Task: estimate the DFT (r2SCAN) result for Y2RhAuIn4 in Amm2.
Answer: principal component of the electric field gradient at the gold site 13.6 ×10²¹ V/m², gold electric field gradient (EFG) asymmetry parameter 0.41, Au quadrupolar coupling constant CQ (absolute value) 180 MHz and highest nuclear quadrupole resonance frequency of gold 92.6 MHz

Task: estimate the r²SCAN + spin-orbit coupling result for CrMnPd14 intermetallic in P4/mmm.
Answer: m_orb(Cr) for M ∥ c 0.028 Bohr magnetons, m_orb(Mn) for M ∥ c 0.015 Bohr magnetons, orbital magnetic moment of chromium with spins along [110] 0.030 Bohr magnetons and orbital magnetic moment of manganese with spins along [110] 0.016 Bohr magnetons

Task: estimate the r²SCAN+rVV10 shifted to the HSE06 gap result for K2FeSe2 in Ibam.
Answer: 589 nm refractive index 1.89

Q: What does r²SCAN + spin-orbit coupling give for FePt2 intermetallic in C2/m?
A: The MAE/V is 1.66 MJ/m³, the MCA energy is 0.45 meV per magnetic atom, the μ₀H_a is 3.9 T, the dimensionless magnetic hardness (κ) is 1.34 and the theoretical (BH)_max is 232 kJ/m³.

Q: What does r²SCAN + spin-orbit coupling give for Zn2Sn2Sb3P in C2 (remark: The undoped crystal's own electrons and holes change the coefficient by 10 μV/K or more up to 10¹⁹ per cm³ at 600 K and up to 10¹⁹ at 900 K, and the second set's often at heavier doping and lower temperature too. Those values, of which some even have their sign reversed, hang on the gap, and on giving electrons and holes the same relaxation time. r2SCAN usually makes a gap too narrow. HSE06 gives these bands a gap of 0.55 eV)?
A: The thermopower S (undoped, best-conducting direction, 300 K) is 9 uV/K.

Task: estimate the r²SCAN shifted to the HSE06 gap result for Na2TiSb2S6 in C2/m.
Answer: 589 nm refractive index 1.98

Q: What does DFT (r2SCAN) give for the 197Au Mössbauer spectrum of Pt5AuZn2 intermetallic in Pbam?
A: The Au Mössbauer ΔEQ is -1.34 mm/s, the principal component of the electric field gradient at the gold site is -12.6 ×10²¹ V/m² and the gold electric field gradient (EFG) asymmetry parameter is 0.17.

Task: estimate the r²SCAN + spin-orbit coupling result for V2NiRh5 intermetallic in I4/mmm.
Answer: orbital contribution to the Ni magnetic moment with spins oriented along the a axis 0.029 Bohr magnetons

Q: What does r²SCAN + spin-orbit coupling give for the iron rhodium germanide FeRh4Ge2 in R-3m?
A: The MAE/V is -0.032 MJ/m³ and the MCA energy is -0.020 meV per magnetic atom.

Task: estimate the r²SCAN+rVV10 result for C2/m Ni3Sn4(001) on F-43m GaSb(100).
Answer: shortest nearest-neighbour distance across the interface 2.31 Å and interfacial dipole 0.11 eV

Task: estimate the DFT (r2SCAN) result for the strontium iridium oxide SrIr2O6 in P-31m.
Answer: AFM–PM transition temperature TN 145 K, mean-field estimate of the ordering temperature 394 K and θCW 78 K

Task: estimate the r²SCAN + spin-orbit coupling result for CuCrHfS4 in P2/m.
Answer: m_orb(Cr) for M ∥ b -0.018 Bohr magnetons and m_orb(Cr) for M ∥ [0.63 0 1] -0.017 Bohr magnetons

Task: estimate the HSE06 + spin-orbit coupling result for holes in beta-InSe in P63/mmc.
Answer: Seebeck coefficient S at T = 900 K and doping concentration 1e+21 cm⁻³ 57 uV/K

Q: What does r²SCAN + spin-orbit coupling give for the lutetium manganese germanide LuMn6Ge6 in P6/mmm?
A: The MAE/V is -0.33 MJ/m³ and the MCA energy is -0.063 meV per magnetic atom.

Q: What does DFT (r2SCAN) give for the 197Au Mössbauer spectrum of MgZrAu2Zn2 intermetallic in P-3m1?
A: The Au Mössbauer ΔEQ is 3.30 mm/s, the principal component of the electric field gradient at the gold site is 31.1 ×10²¹ V/m² and the gold electric field gradient (EFG) asymmetry parameter is 0.00.

Task: estimate the DFT (r2SCAN) result for La2NiIrGa intermetallic in P4/nmm.
Answer: Ir quadrupolar coupling constant CQ (absolute value) 291 MHz and highest nuclear quadrupole resonance frequency of iridium 145 MHz

Q: What does r²SCAN + spin-orbit coupling give for p-type conduction in potassium selenide KSe3 in C2 (remark: The undoped crystal's own electrons and holes change the coefficient by 10 μV/K or more up to 10¹⁸ per cm³ at 600 K and up to 10¹⁹ at 900 K, and the second set's often at heavier doping and lower temperature too. Those values, of which some even have their sign reversed, hang on the gap, and on giving electrons and holes the same relaxation time. r2SCAN usually makes a gap too narrow. HSE06 gives these bands a gap of 1.12 eV)?
A: The Seebeck coefficient S at T = 900 K and doping concentration 1e+18 cm⁻³ is -5 uV/K.

Q: What does r²SCAN + spin-orbit coupling give for the scandium iron silicide ScFe10Si2 in Immm?
A: The m_orb(Sc) for M ∥ b is -0.007 Bohr magnetons, the m_orb(Si) for M ∥ b is -0.001 Bohr magnetons, the orbital contribution to the Sc magnetic moment with spins oriented along the a axis is -0.008 Bohr magnetons and the orbital contribution to the Si magnetic moment with spins oriented along the a axis is -0.002 Bohr magnetons.

Task: estimate the HSE06 + spin-orbit coupling result for holes in BaPd2S4 in P21/m.
Answer: (PF/τ)_max (300 K) 13 ×10¹⁰ W/(m K² s), (PF/τ)_max (600 K) 26 ×10¹⁰ W/(m K² s) and (PF/τ)_max (900 K) 32 ×10¹⁰ W/(m K² s)

Q: What does r²SCAN + spin-orbit coupling give for Sc5ZrCo6 intermetallic in Cmmm?
A: The m_orb(Zr) for M ∥ c is -0.012 Bohr magnetons and the m_orb(Zr) for M ∥ b is -0.011 Bohr magnetons.

Q: What does DFT (r2SCAN) give for a neutral missing Ge atom (v_Ge) in GeSiS4 in I-4 (Ge-rich)?
A: The defect formation energy without geometry optimisation is 6.25 eV.

Task: estimate the DFT (r2SCAN) result for Ru3GaGe2 in P4/mmm.
Answer: ħω of the lowest plasmon 20.78 eV and hyperbolic bandwidth 0.00 eV

Task: estimate the r²SCAN + spin-orbit coupling result for MnFe2Rh3 in P4/mmm.
Answer: MAE/V -0.20 MJ/m³ and MCA energy -0.034 meV per magnetic atom

Q: What does HSE06 + spin-orbit coupling give for p-type conduction in Ba2RhTeO6 in R-3m?
A: The Seebeck coefficient S at T = 300 K and doping concentration 1e+21 cm⁻³ is 50 uV/K.

Q: What does DFT (r2SCAN) give for Lu2Co7 intermetallic in R-3m?
A: The N(EF) is 0.77 per eV per atom.

Q: What does DFT (r2SCAN) give for La3Mg3IrAu2 intermetallic in P-62m?
A: The principal component of the electric field gradient at the gold site is 22.1 ×10²¹ V/m², the gold electric field gradient (EFG) asymmetry parameter is 0.00, the Au quadrupolar coupling constant CQ (absolute value) is 292 MHz and the highest nuclear quadrupole resonance frequency of gold is 146 MHz.

Task: estimate the DFT (r2SCAN) result for ScAu2Al2 intermetallic in I4/mmm.
Answer: principal component of the electric field gradient at the gold site -20.0 ×10²¹ V/m² and gold electric field gradient (EFG) asymmetry parameter 0.00

Q: What does r²SCAN+rVV10 give for BiSnBS4 in P21?
A: The √⟨u²⟩ per Cartesian component for Bi at 0 K is 0.039 Å, the √⟨u²⟩ per Cartesian component for Sn at 0 K is 0.047 Å, the √⟨u²⟩ per Cartesian component for B at 0 K is 0.062 Å and the √⟨u²⟩ per Cartesian component for S at 0 K is 0.058 Å.

Task: estimate the hybrid DFT (HSE06) result for a Ni substitutional on Zn (Ni_Zn) in kesterite-type Cu2ZnGeTe4.
Answer: acceptor ionization energy (−1/0) 0.37 eV and (−1/0) defect level below the bottom of the conduction band 0.17 eV

Task: estimate the r²SCAN + spin-orbit coupling result for the lanthanum manganese rhodium phosphide La2Mn3RhP4 in P-4m2.
Answer: m_orb(Rh) for M ∥ c 0.002 Bohr magnetons

Task: estimate the r²SCAN with independent particles and G0W0's gap, where absorption reaches 1 per μm result for rutile ZnF2 in P42/mnm (on the r2SCAN structure) (remark: by direct transitions alone, 0.96 eV above the indirect gap).
Answer: computed optical bandgap 9.31 eV
In the lab, it shows a band gap of 7.0 eV.

Task: estimate the r²SCAN with HSE06 band edges result for a Mg antisite on the Ba site (Mg_Ba) in Ba2Mg(BO3)2 in R-3m (in the growth that favours it most).
Answer: defect formation energy at the valence band maximum (q = +1) 1.04 eV and defect formation energy at the valence band maximum (q = 0) 1.95 eV